Simulation summary

At the DFT-r2SCAN level, cubic CoInRh₂ (space group #225) shows an E_form of -0.16 eV atom⁻¹.
According to DFT-r2SCAN, hexagonal Ir₄LiReZn₂ (space group #187) has an E_form of -0.20 eV atom⁻¹.